DFT results

Q: What does RPBE give for the (101) surface of orthorhombic barium nickel silicide (BaNiSi) (Pnma)?
A: The adsorption energy of H by RPBE is -0.27 eV, the adsorption energy of CO by RPBE is -1.43 eV and the adsorption energy of H less that of CO by RPBE is 1.16 eV.